DFT results

r2SCAN gives tetragonal Zr5Mn (P4/mmm) a net moment of 0.56 μB/atom.